{"formula": "Er2OS2", "sg": "P21/c", "xc": "DFT-r2SCAN", "volume per atom [A^3/atom]": 18.6}
{"formula": "Ga2SiF6", "sg": "Fm-3m", "xc": "r2SCAN+rVV10", "theoretical minimum direct energy gap [eV]": 4.54}
{"formula": "Li2CdSiO4", "sg": "I-42m", "xc": "DFT-HSE06", "theoretical VBM–CBM gap [eV]": 4.36}
{"formula": "CuAu-ordered CuGaS2", "xc": "DFT-HSE06", "theoretical minimum direct energy gap [eV]": 1.74, "density [g cm⁻³]": 4.33, "energy relative to competing phases [meV/atom]": 12, "measured": "CuGaS2 (I-42d): band gap 2.49 eV; CuGaS2 (gallite, I-42d): density 4.35 g/cm³ (calculated from X-ray cell)"}
{"formula": "WO2I2", "sg": "C2/c", "xc": "DFT-HSE06", "theoretical VBM–CBM gap [eV]": 0.27}
{"formula": "intermetallic PdPt2In2Sn", "sg": "Cmmm", "xc": "r2SCAN+rVV10", "ħω_p (largest principal component) [eV]": 7.65, "ħω_p,max − ħω_p,min [eV]": 3.93}
{"formula": "intermetallic Ra2Pt2Hg", "sg": "Immm", "xc": "DFT-r2SCAN", "net magnetic moment μ [Bohr magnetons per atom]": 0.00}
{"formula": "intermetallic Hf3Re", "sg": "Immm", "xc": "DFT-PBEsol", "E_form [eV atom⁻¹]": -0.18}
{"formula": "SrBe2As2", "sg": "P-3m1", "xc": "r2SCAN+rVV10", "E_form [eV atom⁻¹]": -0.73}
{"formula": "potassium fluoride KF3", "sg": "P4/mbm", "xc": "r2SCAN+rVV10", "volume per atom [A^3/atom]": 15.2}
{"formula": "lithium copper indium oxide Li3Cu2In5O10", "sg": "R-3m", "xc": "DFT-HSE06", "theoretical VBM–CBM gap [eV]": 1.83}
{"formula": "strontium platinum carbide SrPtC3", "sg": "P6/mmm", "xc": "DFT-r2SCAN", "net magnetic moment μ [Bohr magnetons per atom]": 0.00}
{"formula": "rubidium iron sulfide RbFeS2", "sg": "Immm", "xc": "r2SCAN+rVV10", "volume per atom [A^3/atom]": 25.9}
{"formula": "sodium lanthanum oxide NaLaO2", "sg": "I41/amd", "xc": "G0W0@r2SCAN", "minimum over k of Ec(k) − Ev(k) in r2SCAN-based G0W0 [eV]": 5.34, "ΔEg (direct minus fundamental, G0W0 from r²SCAN) [eV]": 0.00}
{"formula": "lithium molybdenum oxide Li2Mo2O7", "sg": "C2/m", "xc": "DFT-r2SCAN", "net magnetic moment μ [Bohr magnetons per atom]": 0.00}
{"formula": "mercury cadmium tin oxide HgCdSn2O6", "sg": "Pmn21", "case": "temperature: 300", "xc": "Boltzmann equation in PET-MAD, on a structure that the potential relaxed and DFT didn't", "average lattice thermal conductivity at 300 K from the Boltzmann transport equation with a machine-learned potential [W/m-K]": 2.76, "largest eigenvalue of the κl tensor at 300 K (MLIP + BTE) [W/m-K]": 2.96, "lattice thermal conductivity along the least conductive direction at 300 K (BTE, machine-learned potential) [W/m-K]": 2.51, "highest-to-lowest directional ratio of lattice thermal conductivity κl at 300 K obtained by solving the BTE with a machine learning potential (MLP)": 1.18, "MLIP-BTE average κ_lat at 300 K with no isotope scattering [W/m-K]": 2.77, "MLIP-BTE average phonon linewidth normalized by frequency at 300 K [%]": 3.7}
{"formula": "zirconium oxide ZrO2", "sg": "P42/nmc", "xc": "DFT-r2SCAN", "energy liberated by reaction with solid H2O [eV per molecule]": 0.00}
{"formula": "cesium beryllium chloride CsBeCl3", "sg": "Amm2", "xc": "a switching path (energies and Berry phases in r2SCAN+rVV10)", "ideal switching field [MV/cm]": 153.0}
{"formula": "Mg(OH)Cl", "sg": "R3m", "xc": "DFT-r2SCAN", "density [g cm⁻³]": 2.48}
{"formula": "IrCuBe2", "sg": "Fm-3m", "xc": "r2SCAN, from the Fermi surface", "average plasma frequency ωp [eV]": 7.72}
{"formula": "K2GeTeO6", "sg": "P-31c", "xc": "DFT-r2SCAN", "K EFG Vzz [10²¹ V/m²]": -3.39, "K quadrupolar asymmetry parameter ηQ": 0.00, "³⁹K quadrupole resonance frequency ν_NQR [MHz]": 2.47, "³⁹K QCC [MHz]": 4.94}
{"formula": "magnesium indium telluride MgIn2Te3", "sg": "P3m1", "xc": "r2SCAN+rVV10", "E_form [eV atom⁻¹]": -0.55}
{"formula": "lithium silver selenide LiAgSe", "sg": "F-43m", "xc": "DFT-r2SCAN", "volume per atom [A^3/atom]": 20.1}
{"formula": "SrPtBe2Si", "sg": "I4mm", "xc": "DFT-PBEsol", "volume per atom [A^3/atom]": 16.1}
{"formula": "LiBaLuS3", "sg": "C2/m", "xc": "DD-r2SCANH with spin-orbit coupling", "theoretical VBM–CBM gap [eV]": 3.22}
{"formula": "Ni3Sb", "sg": "I4/mmm", "xc": "phonons alone in PBEsol, at 300 K", "electron λ_mfp(300 K) [nm]": 6.2}
{"formula": "Na4H(OH)3", "sg": "P1", "xc": "r2SCAN+rVV10", "volume per atom [A^3/atom]": 10.3}
{"formula": "Li2Pd", "sg": "P-3m1", "xc": "DFT-r2SCAN", "ρ(300 K) [uOhm cm]": 5.7}
{"formula": "intermetallic LaCoIn5", "sg": "P4/mmm", "xc": "DFT-PBEsol", "ρ(300 K) [uOhm cm]": 13.9}
{"formula": "O-form P2O5", "xc": "DFT-r2SCAN", "optical permittivity ε_opt": 2.43, "lowest optical phonon frequency [1/cm]": 85, "highest Γ-point phonon frequency including LO–TO splitting [1/cm]": 1410, "Pekar factor 1/ε∞ − 1/ε_0": 0.199}
{"formula": "zinc gallium selenide ZnGaSe2", "sg": "P3m1", "xc": "r2SCAN+D4", "volume per atom [A^3/atom]": 23.9}
{"formula": "hafnium aluminum nitride Hf3AlN", "sg": "Cmcm", "xc": "DFT-PBEsol", "αK_T (PBEsol, 300 K) [MPa/K]": 3.20, "absolute value of the mean linear thermal expansion coefficient at 300 K (PBEsol) [10⁻⁶/K]": 6.8}